Calculated properties

Formula, Symmetry, System, Functional, Result
Al4As5GaInSb, #8, -, r2SCAN meta-GGA, ΔH_f -0.5 eV atom⁻¹
Al4MgO8Zn, #38, -, v2-sregTM, electron band mass 0.39 m_e
Ta4IrCo, P4/mcc, "(101) surface, 5.9 Å film", DFT-LDA, average DOS within approximately ±0.2 eV of the Fermi level 1.074 states/eV per atom
CuMgSi2SrZn, #12, -, AM05, average DOS within approximately ±0.4 eV of the Fermi level 0.345 states/eV per atom
CuO4Sn3, #38, "2D sheet, 2 monolayers", DFT-LDA, average DOS within approximately ±0.2 eV of the Fermi level 0.202 states/eV per atom
SnSi2Ge3, P21, "neutral Sn-on-Ge antisite (next to 1 Si and 3 Sn), 24-atom cell", DFT-LDA, average DOS within approximately ±0.4 eV of the Fermi level 0.112 states/eV per atom
AlIrMgTi, #216, "point defect Tl_Al, x_Tl = 25%", DD-RSH-CAM, calculated maximum bandgap in the neighbourhood of the Fermi energy 1.123 eV; calculated E_gap (HOMO-LUMO) 1.123 eV
α-MoNiO4, #12, "point defect Mn_Ni (site 1 of 2), substitution level 1/4", DFT-LDA, M_tot per cell 7 Bohr magnetons; largest on-site spin moment 1.740 Bohr magnetons